Calculated properties

- La2O7Zr2 (C2/m): r2SCAN shifted to the HSE06 gap long-wavelength index of refraction 1.86, high-frequency dielectric constant ε∞ 3.44, real part of the complex refractive index at 589 nm 1.89, birefringence Δn at long wavelengths 0.031, birefringence (λ = 589 nm) 0.033, Abbe coefficient 40
- CaMnO6Te (P312): r2SCAN+U mean Mn spin magnetic moment including the spin polarization it induces 3 Bohr magnetons
- ordered InTe0.5Se0.5 (I41/amd): r2SCAN+rVV10 volume per atom 27.3 Å³/atom
- I6PaPd (C2/m): r2SCAN+rVV10 occupied I 5p band centre relative to the VBM -2.67 eV
- AuCr2Pd6 (Fmmm): r²SCAN rigidity modulus 56.8 GPa, Young modulus 153 GPa, negative ratio of transverse to axial strain 0.34, D_calc 11.5 g/cm^3, bulk modulus (K) 164 GPa, universal anisotropy factor AU 1.2
- MgTi2O4 (P1): r2SCAN+U valence-band effective DOS at 300 K 4.7e+20 cm⁻³, E(VB) − E(VB−1) in the spin channel of the valence-band maximum 0.01 eV, energy separation between the spin-up and spin-down valence-band maxima 0.05 eV
- Pd2Ag4Au3 (C2/m): r²SCAN interband part of Im ε(ω) at a photon energy of 0.5 eV 87, interband part of Im ε(ω) at a photon energy of 0.75 eV 30, interband part of Im ε(ω) at a photon energy of 1 eV 22, interband part of Im ε(ω) at a photon energy of 1.25 eV 16, interband part of Im ε(ω) at a photon energy of 1.5 eV 14, interband part of Im ε(ω) at a photon energy of 2 eV 12
- luzonite-type In0.25Ga0.75P: r²SCAN ηQ(P) 0.00
- ordered Sc3GeSe0.5S1.5 (C2/m): r²SCAN rigidity modulus 61.0 GPa, Young modulus 149 GPa, negative ratio of transverse to axial strain 0.22, D_calc 4.23 g/cm^3, bulk modulus (K) 89.9 GPa, universal anisotropy factor AU 0.37
- Cr2MnO8Te (Cmmm): r2SCAN+U unsigned on-site spin magnetic moment (Mn, w/ SOC) 2.55 Bohr magnetons, unsigned on-site spin magnetic moment (Cr, w/ SOC) 2.34 Bohr magnetons
- MgPtTi (P-3m1): r²SCAN N(EF) including spin-orbit coupling 0.56 per eV per atom, E_coh with spin-orbit coupling 4.58 eV per atom
- AgIn3Sn2 (Cmmm): r²SCAN volume per atom 25.3 Å³/atom
- C7H4ONBr (P21): r2SCAN+rVV10 energy above the hull (EAH) 459 meV per atom, cohesion energy 5.12 eV per atom, D_calc 2.08 g/cm^3
- TlSc(SeO4)2 (C2/m): r²SCAN hole effective mass mh* at 16° from [001] 2.5 m_0, mh* along b 3.4 m_0, hole mass 16° off the bc-plane normal 8.6 m_0
- FeRhSi (P4/nmm): r²SCAN color coordinate L* 78, CIE a* -1, CIELAB b* -1, CIELAB chroma 2
- Au3BiCa (Cmcm): r²SCAN calculated electronic band gap Eg with SOC included 0.00 eV